PBEsol gives ScCu2GaO4 (space group P-3m1) a V/N of 11.8 Å3/atom.